Relaxed structures from a DFT study of an O vacancy near the interface of nitrided SiO2 on 4H-SiC(11-20)

They can include metastable forms and reference structures, such as a clean host or a free molecule. Learned potentials proposed many of the starting structures, and made any amorphous part.

A periodic cell (C68H4N12O59Si107, charge +2), relaxed in r2SCAN:
250
Lattice="10.6618 0 0 0 10.0772 0 0.2082 1.0451 27.3764" pbc="T T T"
Si 2.638 0.178 0.602
C 2.728 2.143 0.574
Si 0.952 2.894 0.644
Si 8.017 0.412 0.73
Si 9.95 5.395 0.689
Si 6.197 7.832 0.712
C 6.304 9.704 0.697
Si 6.279 2.871 0.787
Si 4.595 5.306 0.788
Si 0.932 7.853 0.777
N 1.006 9.617 0.847
N 7.864 2.163 0.905
N 6.219 4.624 0.901
N 0.877 4.657 0.852
N 4.623 7.057 0.909
N 10.006 7.147 0.896
C 0.045 2.144 2.138
C 8.936 4.683 2.13
C 3.621 9.677 2.13
Si 0.077 0.256 2.168
Si 5.378 0.282 2.197
C 5.353 2.165 2.248
Si 3.588 2.762 2.21
Si 8.917 2.793 2.176
C 3.585 4.66 2.225
Si 1.821 5.291 2.202
Si 7.169 5.304 2.2
C 1.874 7.171 2.224
C 7.205 7.19 2.152
Si 3.645 7.772 2.21
Si 8.979 7.816 2.179
C 8.964 9.717 2.158
Si 2.72 0.24 3.708
Si 8.07 0.27 3.731
C 2.697 2.139 3.732
Si 0.922 2.773 3.721
C 0.936 4.665 3.749
Si 9.824 5.304 3.725
C 9.831 7.205 3.749
Si 6.298 7.821 3.729
C 0.941 9.707 3.739
C 6.288 9.712 3.727
C 8.066 2.171 3.751
Si 6.275 2.789 3.762
C 6.286 4.682 3.763
Si 4.497 5.296 3.763
C 4.518 7.196 3.768
Si 0.957 7.815 3.752
Si 0.061 0.265 5.274
Si 5.395 0.265 5.264
C 0.051 2.158 5.277
C 5.383 2.159 5.292
Si 3.602 2.776 5.272
Si 8.941 2.787 5.284
C 3.605 4.665 5.294
C 8.94 4.676 5.276
Si 1.828 5.298 5.28
Si 7.166 5.309 5.287
C 1.843 7.195 5.288
C 7.176 7.202 5.276
Si 3.62 7.822 5.285
Si 8.95 7.825 5.278
C 3.616 9.71 5.264
C 8.947 9.713 5.277
Si 2.723 0.268 6.802
Si 8.055 0.271 6.808
C 2.717 2.161 6.822
C 8.049 2.165 6.829
Si 0.942 2.785 6.809
Si 6.273 2.79 6.818
C 0.942 4.673 6.824
C 6.275 4.678 6.831
Si 4.498 5.306 6.82
Si 9.831 5.309 6.809
C 4.505 7.201 6.83
C 9.837 7.202 6.82
Si 0.95 7.825 6.81
Si 6.28 7.828 6.803
C 0.949 9.713 6.822
C 6.279 9.716 6.81
Si 1.831 5.309 8.348
C 1.84 7.203 8.348
C 7.171 7.207 8.345
Si 8.947 7.83 8.342
Si 5.388 10.353 8.334
C 5.382 2.169 8.36
C 10.714 2.164 8.358
Si 3.607 2.791 8.353
Si 8.938 2.79 8.357
C 3.607 4.68 8.366
C 8.939 4.678 8.359
Si 7.166 5.314 8.352
Si 3.614 7.831 8.352
C 3.612 9.719 8.353
C 8.946 9.718 8.356
Si 10.72 10.349 8.352
C 2.714 2.17 9.911
C 8.044 2.17 9.911
Si 0.933 2.788 9.888
Si 6.269 2.798 9.882
C 0.938 4.676 9.896
C 6.272 4.686 9.905
Si 4.499 5.317 9.887
Si 9.824 5.31 9.886
C 4.512 7.212 9.906
C 9.839 7.205 9.886
Si 0.955 7.829 9.868
Si 6.286 7.837 9.866
C 0.95 9.718 9.911
C 6.28 9.725 9.874
Si 2.724 10.351 9.885
Si 8.057 10.354 9.883
C 5.385 2.191 11.433
C 10.705 2.165 11.438
Si 3.597 2.806 11.435
Si 8.922 2.784 11.447
C 3.62 4.697 11.442
C 8.921 4.678 11.448
Si 1.831 5.303 11.412
Si 7.152 5.327 11.424
C 1.852 7.209 11.398
C 7.171 7.222 11.409
Si 3.628 7.838 11.428
Si 8.961 7.837 11.406
C 3.618 9.732 11.441
C 8.941 9.727 11.438
Si 10.717 10.346 11.442
Si 5.403 10.367 11.389
Si 9.843 5.323 12.943
C 9.889 7.208 12.946
Si 0.983 7.824 12.924
Si 6.323 7.858 12.949
C 6.297 9.744 12.939
C 2.668 2.18 13.026
C 8.026 2.166 13.044
Si 0.89 2.757 12.993
Si 6.261 2.809 12.977
C 0.926 4.657 12.976
C 6.263 4.705 13.047
Si 4.475 5.328 12.993
C 4.557 7.212 13.044
C 0.957 9.713 13.045
Si 8.081 10.341 12.995
Si 2.705 10.378 12.957
N 1.977 7.14 14.208
N 7.351 7.222 14.242
N 10.588 2.042 14.336
N 5.243 2.191 14.297
N 3.495 4.661 14.336
Si 5.35 10.486 14.347
Si 3.636 2.899 14.435
Si 1.866 5.403 14.395
Si 7.276 5.491 14.407
Si 3.524 7.877 14.426
Si 8.967 7.871 14.42
N 9.03 9.631 14.358
Si 8.995 2.796 14.528
C 3.639 9.736 14.456
Si 10.623 10.364 14.51
C 8.984 4.711 14.56
H 3.103 10.14 15.325
O 6.318 10.055 15.57
O 0.926 5.199 15.741
H 8.417 2.314 15.808
O 9.642 7.149 15.755
O 6.437 5.375 15.875
Si 9.981 5.536 15.917
O 3.15 2.52 15.983
O 3.865 7.441 16.019
O 0.55 9.877 16.022
Si 5.647 4.731 17.018
O 4.081 4.699 17.134
Si 6.298 10.004 17.145
Si 3.278 3.262 17.41
O 9.545 5.054 17.407
Si 3.75 8.238 17.373
O 4.837 9.39 17.566
Si 0.63 9.782 17.625
O 6.453 1.416 17.715
O 7.561 9.178 17.663
O 2.154 8.925 18.019
O 1.866 3.513 18.086
O 6.408 3.961 18.155
O 0.832 1.134 18.296
O 10.073 9.056 18.416
O 4.242 2.501 18.482
Si 5.847 2.498 18.711
O 3.714 7.274 18.687
Si 9.867 4.841 18.974
Si 8.514 9.15 18.973
Si 1.012 2.54 19.071
O 10.255 3.286 19.281
O 0.471 5.779 19.405
Si 2.805 8.286 19.595
O 7.969 7.843 19.735
O 8.612 5.302 19.903
O 8.293 10.458 19.919
O 6.387 2.291 20.181
O 3.759 9.394 20.192
O 1.891 2.27 20.377
O 1.718 7.725 20.574
Si 0.628 6.542 20.829
Si 8.422 6.685 20.767
Si 7.255 1.128 20.945
O 9.885 7.201 21.252
O 6.139 10.098 21.377
Si 4.553 9.814 21.574
O 3.832 1.124 21.927
Si 2.402 1.879 21.853
O 1.071 5.552 22.004
O 7.404 6.513 21.985
O 8.074 1.897 22.097
O 1.242 0.951 22.498
O 9.656 4.058 22.634
O 4.302 8.575 22.563
O 2.65 3.207 22.721
O 6.972 4.143 22.939
Si 8.306 3.215 23.046
Si 10.809 5.049 23.257
Si 6.808 5.724 23.302
O 5.282 6.271 23.548
Si 4.946 7.846 23.875
O 10.155 6.309 23.981
O 6.405 8.493 24.038
Si 1.055 10.794 24.102
Si 2.306 3.363 24.298
O 1.112 4.433 24.374
O 10.157 10.697 24.43
O 1.938 9.528 24.52
O 8.584 2.744 24.564
O 7.678 5.937 24.653
O 1.702 1.984 24.873
O 8.879 8.221 25.031
O 7.576 10.493 24.98
O 3.604 3.767 25.127
Si 9.077 6.624 25.131
Si 8.909 1.294 25.2
O 4.028 8.196 25.161
Si 7.433 8.91 25.195
Si 2.867 9.15 25.798
O 9.519 6.107 26.593
O 6.899 8.398 26.618
O 3.401 10.48 26.62
Si 4.056 4.012 26.656
O 9.172 1.296 26.78
O 5.608 3.491 26.836
H 0.416 3.614 26.791
O 1.887 8.358 26.807
O 4.12 5.641 26.855
H 5.973 11.099 27.184

A periodic cell (C68H4N12O59Si107, charge +2), relaxed in r2SCAN:
250
Lattice="10.6618 0 0 0 10.0772 0 0.2082 1.0451 27.3764" pbc="T T T"
Si 2.641 0.176 0.573
C 2.729 2.135 0.557
Si 0.953 2.885 0.622
Si 8.024 0.41 0.702
Si 9.95 5.392 0.658
Si 6.202 7.823 0.689
C 6.308 9.698 0.693
Si 6.272 2.862 0.77
Si 4.591 5.293 0.763
Si 0.944 7.842 0.753
N 7.854 2.159 0.913
N 0.875 4.645 0.852
N 6.213 4.612 0.898
N 4.63 7.043 0.908
N 10.018 7.141 0.897
N 1.015 9.606 0.854
C 0.045 2.133 2.132
C 8.939 4.675 2.12
C 7.207 7.179 2.147
C 3.621 9.664 2.126
Si 0.077 0.245 2.156
Si 5.38 0.271 2.182
C 5.35 2.153 2.244
Si 3.581 2.75 2.189
Si 8.913 2.785 2.166
C 3.585 4.648 2.217
Si 1.818 5.277 2.192
Si 7.166 5.293 2.186
C 1.877 7.158 2.221
Si 3.648 7.758 2.193
Si 8.984 7.806 2.165
C 8.964 9.706 2.151
Si 2.723 0.224 3.697
Si 8.073 0.255 3.719
C 2.696 2.122 3.726
Si 0.914 2.757 3.715
C 0.936 4.648 3.749
Si 9.817 5.289 3.715
C 9.83 7.187 3.748
Si 0.96 7.798 3.745
Si 6.302 7.805 3.718
C 0.941 9.689 3.742
C 6.286 9.696 3.725
C 8.066 2.156 3.75
Si 6.266 2.775 3.756
C 6.288 4.667 3.759
Si 4.489 5.279 3.753
C 4.518 7.179 3.766
Si 0.062 0.245 5.276
Si 5.397 0.246 5.264
C 0.049 2.137 5.278
C 5.381 2.14 5.291
Si 3.591 2.756 5.273
Si 8.929 2.769 5.288
C 3.605 4.645 5.292
C 8.94 4.656 5.275
Si 1.818 5.277 5.284
Si 7.155 5.291 5.288
C 1.84 7.173 5.292
C 7.172 7.182 5.276
Si 3.622 7.802 5.284
Si 8.952 7.807 5.279
C 3.612 9.69 5.267
C 8.942 9.694 5.277
C 2.713 2.136 6.824
C 8.046 2.142 6.834
Si 0.927 2.763 6.823
Si 6.259 2.768 6.829
C 0.94 4.649 6.83
C 6.274 4.655 6.832
Si 4.485 5.282 6.83
Si 9.817 5.287 6.821
C 4.5 7.176 6.835
C 9.831 7.178 6.826
Si 0.951 7.802 6.824
Si 6.282 7.807 6.813
C 0.943 9.689 6.833
C 6.273 9.693 6.817
Si 2.723 10.322 6.814
Si 8.056 10.326 6.818
C 5.376 2.141 8.364
C 10.709 2.136 8.368
Si 3.59 2.764 8.376
Si 8.922 2.764 8.38
C 3.603 4.652 8.37
C 8.935 4.651 8.367
Si 1.816 5.282 8.372
Si 7.15 5.289 8.373
C 1.834 7.175 8.364
C 7.165 7.179 8.355
Si 3.614 7.805 8.374
Si 8.947 7.804 8.365
C 3.604 9.692 8.368
C 8.938 9.691 8.365
Si 5.387 10.326 8.358
Si 10.72 10.322 8.38
C 2.706 2.138 9.922
C 8.037 2.14 9.922
Si 0.918 2.758 9.922
Si 6.252 2.769 9.91
C 0.932 4.646 9.908
C 6.268 4.656 9.911
Si 4.484 5.286 9.915
Si 9.809 5.28 9.918
C 4.503 7.18 9.917
C 9.833 7.173 9.9
Si 0.954 7.8 9.909
Si 6.285 7.808 9.9
C 0.94 9.687 9.934
C 6.271 9.693 9.893
Si 2.721 10.32 9.923
Si 8.053 10.324 9.915
C 5.373 2.153 11.439
C 3.61 4.659 11.447
C 1.844 7.175 11.429
C 7.171 7.184 11.428
Si 8.962 7.804 11.447
Si 5.394 10.33 11.439
C 10.697 2.132 11.456
Si 8.907 2.75 11.486
Si 3.578 2.768 11.479
C 8.917 4.644 11.46
Si 1.818 5.271 11.452
Si 7.136 5.289 11.465
Si 3.628 7.802 11.473
C 3.604 9.697 11.469
C 8.934 9.694 11.452
Si 10.714 10.312 11.498
C 2.659 2.145 13.047
Si 0.881 2.723 13.038
Si 6.239 2.771 13.011
C 0.921 4.627 12.992
C 6.256 4.663 13.039
Si 4.47 5.291 13.023
Si 9.828 5.285 12.987
C 4.547 7.174 13.031
C 9.885 7.173 12.971
Si 0.994 7.792 13.002
Si 6.313 7.806 12.998
C 6.286 9.699 12.973
Si 2.698 10.338 13.027
Si 8.063 10.304 13.035
C 8.012 2.13 13.056
C 0.941 9.679 13.088
N 10.565 2.005 14.342
N 5.218 2.134 14.282
N 3.475 4.614 14.316
N 2.015 7.104 14.254
N 7.325 7.151 14.28
Si 1.873 5.371 14.439
N 9.009 9.583 14.357
Si 5.338 10.445 14.418
Si 3.63 2.86 14.503
Si 7.224 5.394 14.503
Si 3.591 7.822 14.519
Si 8.933 7.823 14.464
C 3.635 9.687 14.497
Si 8.98 2.769 14.567
C 8.98 4.671 14.566
Si 10.602 10.328 14.597
H 3.129 10.034 15.409
O 6.301 10.042 15.629
O 0.903 5.153 15.74
H 8.39 2.259 15.822
O 6.427 5.028 15.849
O 9.638 7.112 15.762
Si 9.966 5.499 15.947
O 4.204 7.326 15.923
O 3.099 2.469 15.998
O 0.462 9.859 16.079
O 4.05 4.641 17.051
Si 5.598 5.143 17.24
Si 6.467 9.929 17.213
Si 3.265 3.286 17.424
O 9.509 5.044 17.418
Si 4.781 7.316 17.457
O 7.973 9.502 17.546
O 5.499 8.747 17.729
Si 0.609 9.897 17.723
O 6.251 1.322 17.805
O 0.447 1.363 18.136
O 1.821 3.554 18.056
O 6.289 4.033 18.213
O 2.053 9.318 18.169
O 4.155 2.52 18.545
O 3.556 7.217 18.517
O 10.185 9.076 18.615
Si 5.774 2.568 18.704
Si 0.904 2.624 19.016
Si 9.852 4.981 19.003
Si 8.627 9.303 19.011
O 0.441 5.967 19.32
Si 2.829 8.432 19.302
O 10.248 3.468 19.413
O 7.924 8.018 19.71
O 8.6 5.483 19.906
O 3.99 9.303 20.007
O 8.341 10.589 19.962
O 6.362 2.356 20.178
O 1.786 2.177 20.282
O 1.828 7.865 20.442
Si 0.686 6.766 20.715
Si 8.449 6.882 20.736
Si 7.245 1.224 20.936
O 9.925 7.404 21.187
Si 4.589 9.793 21.424
O 6.173 10.165 21.406
Si 2.362 1.832 21.734
O 3.764 1.054 21.769
O 1.062 5.72 21.9
O 7.477 6.676 22.004
O 8.068 1.981 22.111
O 1.204 0.956 22.467
O 4.321 8.619 22.506
O 2.66 3.158 22.622
O 9.703 4.13 22.639
O 7.024 4.252 22.905
Si 8.338 3.3 23.019
Si 0.203 5.166 23.158
Si 6.855 5.827 23.254
O 5.318 6.333 23.523
Si 4.955 7.908 23.804
O 10.205 6.382 23.971
O 6.406 8.559 24.04
Si 1.025 10.845 24.058
Si 2.32 3.387 24.181
O 1.216 4.546 24.249
O 10.133 10.738 24.42
O 1.89 9.58 24.536
O 8.58 2.811 24.559
O 7.699 6.012 24.641
O 1.657 2.055 24.82
O 7.563 10.542 25.04
O 3.61 3.739 25.081
Si 9.107 6.676 25.091
O 4.024 8.235 25.111
O 8.902 8.279 25.055
Si 8.899 1.358 25.174
Si 7.443 8.949 25.183
Si 2.862 9.169 25.748
Si 4.052 3.998 26.598
O 9.531 6.131 26.57
O 6.91 8.4 26.611
O 3.404 10.488 26.61
O 9.19 1.345 26.771
O 5.601 3.477 26.83
H 0.408 3.61 26.774
O 4.112 5.624 26.843
O 1.92 8.361 26.802
H 5.982 11.085 27.173

A periodic cell (C68H4N12O59Si107, charge +1, net moment 1 μB), relaxed in r2SCAN:
250
Lattice="10.6618 0 0 0 10.0772 0 0.2082 1.0451 27.3764" pbc="T T T"
Si 2.635 0.173 0.599
C 2.723 2.137 0.571
Si 0.946 2.887 0.641
Si 8.015 0.407 0.724
Si 9.944 5.389 0.684
Si 6.193 7.825 0.71
C 6.302 9.697 0.696
Si 6.272 2.863 0.786
N 0.871 4.65 0.85
Si 4.59 5.298 0.787
Si 0.931 7.845 0.773
N 1.003 9.61 0.846
N 7.857 2.157 0.904
N 6.214 4.616 0.899
N 4.62 7.05 0.908
N 10.004 7.141 0.893
C 0.04 2.136 2.135
C 8.932 4.676 2.127
C 3.617 9.668 2.127
Si 0.074 0.247 2.167
Si 5.375 0.273 2.196
C 5.348 2.157 2.245
Si 3.582 2.754 2.208
Si 8.911 2.785 2.175
C 3.58 4.652 2.223
Si 1.816 5.282 2.201
Si 7.164 5.295 2.2
C 1.871 7.163 2.221
C 7.202 7.182 2.15
Si 3.642 7.764 2.21
Si 8.976 7.808 2.177
C 8.961 9.709 2.154
Si 2.717 0.231 3.708
Si 8.067 0.26 3.73
C 2.692 2.129 3.73
C 8.061 2.162 3.749
Si 0.917 2.764 3.721
C 0.932 4.656 3.747
Si 9.819 5.294 3.725
C 9.827 7.195 3.747
Si 6.295 7.811 3.73
C 0.936 9.698 3.737
C 6.284 9.703 3.725
Si 6.27 2.779 3.762
C 6.282 4.673 3.76
Si 4.492 5.287 3.763
C 4.514 7.187 3.767
Si 0.954 7.805 3.752
Si 0.057 0.254 5.276
Si 5.391 0.253 5.266
C 0.047 2.147 5.274
C 5.379 2.148 5.288
Si 3.598 2.765 5.273
Si 8.936 2.775 5.285
C 3.601 4.655 5.291
C 8.936 4.665 5.273
Si 1.823 5.287 5.281
Si 7.161 5.298 5.288
C 1.838 7.184 5.286
C 7.172 7.191 5.274
Si 3.616 7.811 5.288
Si 8.946 7.814 5.28
C 3.611 9.699 5.262
C 8.942 9.702 5.274
C 2.713 2.149 6.82
C 8.045 2.153 6.826
Si 0.937 2.773 6.811
Si 6.268 2.777 6.819
C 0.938 4.661 6.821
C 6.27 4.666 6.827
Si 4.493 5.293 6.822
Si 9.826 5.296 6.812
C 4.5 7.189 6.829
C 9.832 7.19 6.819
Si 0.946 7.813 6.813
Si 6.276 7.815 6.808
C 0.944 9.701 6.82
C 6.274 9.703 6.808
Si 2.719 10.333 6.806
Si 8.051 10.336 6.811
C 1.835 7.19 8.348
C 7.166 7.192 8.345
Si 8.942 7.815 8.347
Si 5.385 10.338 8.339
C 5.377 2.155 8.354
C 10.71 2.15 8.355
Si 3.602 2.777 8.357
Si 8.934 2.776 8.36
C 3.602 4.666 8.362
C 8.934 4.664 8.356
Si 1.826 5.295 8.351
Si 7.16 5.3 8.355
Si 3.61 7.817 8.358
C 3.607 9.706 8.352
C 8.941 9.704 8.354
Si 10.716 10.335 8.357
C 2.71 2.155 9.91
C 8.04 2.155 9.907
Si 0.929 2.773 9.892
Si 6.264 2.783 9.883
C 0.933 4.661 9.892
C 6.269 4.671 9.898
Si 4.495 5.301 9.891
Si 9.818 5.293 9.892
C 4.506 7.197 9.906
C 9.833 7.189 9.886
Si 0.95 7.813 9.874
Si 6.282 7.821 9.876
C 0.945 9.703 9.909
C 6.276 9.708 9.873
Si 2.72 10.337 9.891
Si 8.052 10.338 9.888
C 10.702 2.149 11.435
C 5.381 2.172 11.421
Si 3.593 2.791 11.444
C 3.615 4.683 11.435
C 8.916 4.661 11.444
Si 1.826 5.286 11.416
Si 7.144 5.307 11.432
C 1.845 7.193 11.4
C 7.165 7.203 11.413
Si 3.623 7.822 11.439
Si 8.953 7.818 11.413
C 3.612 9.717 11.441
C 8.936 9.71 11.436
Si 5.4 10.348 11.396
Si 10.712 10.331 11.448
Si 8.918 2.767 11.452
C 9.876 7.19 12.949
Si 0.973 7.808 12.933
C 6.294 9.718 12.941
C 8.021 2.147 13.038
C 2.667 2.173 13.033
Si 0.889 2.744 12.998
Si 6.254 2.794 12.973
C 0.919 4.644 12.97
C 6.26 4.686 13.025
Si 4.475 5.311 12.996
Si 9.831 5.302 12.952
C 4.547 7.197 13.046
Si 6.32 7.827 12.97
C 0.951 9.697 13.043
Si 8.073 10.321 13.001
Si 2.7 10.37 12.965
N 1.972 7.127 14.21
N 10.581 2.021 14.326
N 5.233 2.16 14.26
N 3.485 4.656 14.316
N 7.327 7.178 14.268
Si 5.344 10.476 14.346
Si 1.866 5.386 14.394
Si 8.941 7.838 14.43
Si 3.517 7.869 14.438
N 9.021 9.604 14.356
Si 8.989 2.781 14.532
Si 3.649 2.9 14.458
Si 7.229 5.424 14.467
C 3.633 9.725 14.453
Si 10.614 10.345 14.513
C 8.983 4.688 14.553
H 3.105 10.129 15.327
O 6.308 10.053 15.573
O 0.92 5.181 15.729
H 8.418 2.283 15.804
O 6.404 5.097 15.827
O 9.638 7.127 15.754
Si 9.976 5.512 15.913
O 3.181 2.555 15.998
O 3.865 7.466 16.031
O 0.548 9.868 16.017
O 4.122 4.772 17.169
Si 6.33 10.071 17.151
Si 5.701 5.197 17.271
Si 3.374 3.358 17.408
O 9.562 5.048 17.412
Si 3.839 8.225 17.407
O 7.606 9.247 17.649
O 4.894 9.4 17.606
Si 0.652 9.808 17.623
O 6.497 1.489 17.68
O 2.16 8.972 18.034
O 1.929 3.546 18.08
O 6.414 4.084 18.231
O 0.825 1.179 18.257
O 10.103 9.077 18.428
O 4.287 2.525 18.472
Si 5.899 2.616 18.66
O 3.7 7.315 18.741
Si 1.072 2.572 19.037
Si 9.896 4.861 18.977
Si 8.54 9.177 18.964
O 10.323 3.324 19.303
O 0.477 5.841 19.395
Si 2.772 8.36 19.587
O 7.985 7.858 19.707
O 8.648 5.313 19.921
O 8.323 10.466 19.936
O 6.416 2.306 20.141
O 3.725 9.467 20.201
O 1.93 2.245 20.354
O 1.7 7.794 20.588
Si 8.428 6.708 20.747
Si 0.626 6.596 20.821
Si 7.257 1.157 20.913
O 9.878 7.236 21.265
O 6.143 10.124 21.364
Si 4.558 9.848 21.562
Si 2.414 1.888 21.838
O 3.846 1.145 21.985
O 1.068 5.593 21.994
O 7.405 6.539 21.97
O 8.07 1.912 22.094
O 1.244 0.967 22.488
O 4.313 8.593 22.543
O 9.661 4.074 22.642
O 2.632 3.228 22.705
O 6.977 4.163 22.932
Si 8.306 3.228 23.032
Si 10.813 5.076 23.242
Si 6.812 5.746 23.279
O 5.285 6.287 23.536
Si 4.946 7.863 23.852
O 10.16 6.328 23.983
O 6.404 8.507 24.038
Si 1.049 10.812 24.086
Si 2.298 3.378 24.28
O 1.118 4.462 24.366
O 10.151 10.713 24.42
O 1.921 9.541 24.52
O 8.572 2.756 24.559
O 7.675 5.959 24.64
O 1.692 2.002 24.863
O 8.881 8.234 25.042
O 7.57 10.502 24.992
O 3.599 3.767 25.12
Si 9.075 6.635 25.124
O 4.021 8.207 25.141
Si 8.903 1.308 25.191
Si 7.431 8.918 25.194
Si 2.86 9.155 25.784
Si 4.049 4.007 26.648
O 9.511 6.108 26.588
O 6.893 8.396 26.616
O 3.397 10.481 26.616
O 9.171 1.304 26.774
O 5.601 3.485 26.834
H 0.41 3.61 26.788
O 1.89 8.357 26.801
O 4.115 5.636 26.853
H 5.97 11.091 27.183

A periodic cell (C68H4N12O59Si107, charge +1, net moment 1 μB), relaxed in r2SCAN:
250
Lattice="10.6618 0 0 0 10.0772 0 0.2082 1.0451 27.3764" pbc="T T T"
Si 2.631 0.175 0.585
C 2.719 2.135 0.56
Si 0.944 2.885 0.628
Si 8.014 0.409 0.712
Si 9.943 5.392 0.667
Si 6.193 7.822 0.698
C 6.299 9.697 0.696
Si 6.263 2.86 0.777
Si 4.582 5.292 0.771
Si 0.935 7.844 0.761
N 1.003 9.608 0.85
N 7.847 2.158 0.911
N 0.868 4.647 0.851
N 6.205 4.612 0.898
N 4.62 7.043 0.907
N 10.008 7.141 0.897
C 0.036 2.132 2.132
C 8.929 4.674 2.121
C 7.199 7.177 2.148
C 3.613 9.664 2.126
Si 0.07 0.243 2.162
Si 5.371 0.269 2.191
C 5.342 2.152 2.245
Si 3.575 2.749 2.195
Si 8.906 2.784 2.17
C 3.576 4.646 2.219
Si 1.811 5.277 2.196
Si 7.159 5.291 2.191
C 1.869 7.158 2.22
Si 3.64 7.758 2.201
Si 8.975 7.805 2.171
C 8.957 9.706 2.151
Si 2.715 0.222 3.703
Si 8.065 0.253 3.725
C 2.688 2.121 3.727
Si 0.909 2.756 3.717
C 0.928 4.648 3.748
Si 9.812 5.288 3.719
C 9.823 7.188 3.748
Si 0.952 7.797 3.749
Si 6.293 7.803 3.725
C 0.933 9.69 3.74
C 6.28 9.695 3.727
C 8.058 2.155 3.75
Si 6.262 2.772 3.76
C 6.279 4.665 3.759
Si 4.484 5.278 3.757
C 4.511 7.179 3.766
Si 0.055 0.243 5.279
Si 5.389 0.243 5.269
C 0.043 2.136 5.277
C 5.375 2.138 5.291
Si 3.588 2.754 5.274
Si 8.927 2.766 5.288
C 3.598 4.644 5.292
C 8.933 4.654 5.275
Si 1.814 5.276 5.284
Si 7.152 5.288 5.289
C 1.834 7.172 5.29
C 7.167 7.181 5.277
Si 3.615 7.8 5.288
Si 8.944 7.804 5.282
C 3.607 9.688 5.266
C 8.937 9.692 5.277
C 2.709 2.135 6.824
C 8.041 2.139 6.832
Si 0.926 2.759 6.82
Si 6.257 2.764 6.827
C 0.934 4.647 6.828
C 6.268 4.652 6.831
Si 4.482 5.279 6.829
Si 9.816 5.283 6.819
C 4.495 7.175 6.833
C 9.827 7.176 6.824
Si 0.945 7.799 6.824
Si 6.275 7.803 6.815
C 0.938 9.687 6.83
C 6.269 9.69 6.816
Si 2.717 10.319 6.815
Si 8.05 10.323 6.819
C 5.373 2.139 8.362
C 10.706 2.134 8.365
Si 3.59 2.76 8.372
Si 8.922 2.76 8.375
C 3.599 4.649 8.367
C 8.931 4.648 8.364
Si 1.815 5.279 8.367
Si 7.149 5.284 8.369
C 1.831 7.173 8.36
C 7.162 7.176 8.353
Si 3.609 7.801 8.372
Si 8.942 7.8 8.362
C 3.601 9.689 8.364
C 8.935 9.688 8.363
Si 5.382 10.323 8.357
Si 10.715 10.318 8.377
C 2.704 2.135 9.919
C 8.034 2.136 9.918
Si 0.919 2.754 9.915
Si 6.252 2.764 9.904
C 0.93 4.642 9.904
C 6.265 4.652 9.908
Si 4.484 5.282 9.908
Si 9.809 5.275 9.911
C 4.501 7.177 9.912
C 9.831 7.17 9.896
Si 0.95 7.795 9.903
Si 6.28 7.803 9.896
C 0.938 9.684 9.929
C 6.269 9.69 9.89
Si 2.718 10.316 9.919
Si 8.05 10.32 9.91
C 5.373 2.149 11.436
C 3.609 4.656 11.443
Si 1.819 5.266 11.443
C 1.842 7.172 11.424
C 7.169 7.181 11.424
Si 8.959 7.799 11.439
C 8.931 9.69 11.448
Si 5.391 10.325 11.432
C 10.695 2.128 11.451
Si 8.908 2.746 11.477
Si 3.579 2.764 11.47
C 8.914 4.641 11.455
Si 7.137 5.285 11.456
Si 3.625 7.798 11.465
C 3.603 9.694 11.464
Si 10.711 10.307 11.489
C 2.658 2.141 13.042
Si 0.881 2.719 13.027
Si 6.24 2.767 13.003
C 0.919 4.623 12.986
C 6.255 4.659 13.035
Si 4.469 5.286 13.014
Si 9.83 5.281 12.975
C 4.546 7.17 13.027
C 9.883 7.169 12.966
Si 0.991 7.787 12.99
Si 6.311 7.801 12.989
C 6.284 9.695 12.97
Si 2.696 10.334 13.017
Si 8.062 10.299 13.026
C 8.011 2.126 13.051
C 0.94 9.675 13.082
N 2.011 7.1 14.249
N 10.566 2.002 14.337
N 5.218 2.131 14.279
N 3.477 4.612 14.315
N 7.321 7.148 14.278
Si 1.873 5.366 14.426
Si 8.931 7.82 14.45
N 9.005 9.581 14.355
Si 5.333 10.442 14.406
Si 3.629 2.858 14.488
Si 7.224 5.392 14.491
Si 3.587 7.818 14.506
C 3.633 9.683 14.489
Si 8.981 2.764 14.555
C 8.979 4.668 14.559
Si 10.597 10.324 14.582
H 3.124 10.032 15.398
O 6.289 10.041 15.629
O 0.903 5.15 15.735
H 8.393 2.261 15.815
O 6.431 5.026 15.846
O 9.635 7.11 15.756
Si 9.966 5.497 15.931
O 4.192 7.332 15.923
O 3.1 2.47 15.992
O 0.456 9.862 16.076
O 4.048 4.645 17.055
Si 5.598 5.145 17.229
Si 6.46 9.928 17.206
Si 3.264 3.287 17.411
O 9.512 5.047 17.41
Si 4.777 7.316 17.448
O 7.965 9.502 17.545
O 5.495 8.747 17.733
Si 0.604 9.895 17.712
O 6.251 1.319 17.808
O 0.452 1.358 18.144
O 1.822 3.554 18.054
O 6.286 4.035 18.21
O 2.045 9.309 18.165
O 4.151 2.52 18.538
O 3.56 7.215 18.522
O 10.179 9.079 18.614
Si 5.77 2.57 18.696
Si 0.906 2.626 19.014
Si 9.853 4.983 18.991
Si 8.621 9.305 19.006
O 0.441 5.968 19.318
Si 2.826 8.43 19.297
O 10.248 3.47 19.407
O 7.921 8.021 19.711
O 8.602 5.485 19.9
O 3.978 9.31 20.006
O 8.334 10.59 19.961
O 6.355 2.361 20.174
O 1.784 2.188 20.288
O 1.827 7.864 20.443
Si 0.683 6.766 20.713
Si 8.447 6.882 20.732
Si 7.237 1.228 20.931
O 9.923 7.404 21.184
Si 4.58 9.796 21.423
O 6.163 10.171 21.403
Si 2.354 1.838 21.74
O 3.755 1.054 21.775
O 1.055 5.721 21.901
O 7.474 6.674 21.999
O 8.061 1.986 22.106
O 1.194 0.963 22.47
O 4.318 8.618 22.502
O 2.657 3.161 22.629
O 9.695 4.133 22.639
O 7.017 4.255 22.903
Si 8.331 3.302 23.019
Si 0.194 5.17 23.16
Si 6.851 5.831 23.254
O 5.313 6.336 23.518
Si 4.946 7.911 23.807
O 10.195 6.387 23.969
O 6.399 8.559 24.041
Si 1.017 10.849 24.064
Si 2.315 3.392 24.19
O 1.21 4.551 24.248
O 10.124 10.741 24.42
O 1.886 9.586 24.534
O 8.572 2.812 24.556
O 7.695 6.015 24.638
O 1.645 2.062 24.822
O 7.553 10.544 25.027
O 3.604 3.743 25.086
Si 9.101 6.68 25.098
O 4.011 8.239 25.107
O 8.892 8.282 25.052
Si 8.889 1.358 25.179
Si 7.432 8.952 25.188
Si 2.851 9.174 25.756
Si 4.042 3.998 26.61
O 9.527 6.134 26.57
O 6.9 8.405 26.613
O 3.394 10.493 26.61
O 9.174 1.342 26.771
O 5.593 3.477 26.832
H 0.403 3.616 26.776
O 4.106 5.625 26.844
O 1.905 8.365 26.799
H 5.969 11.087 27.181
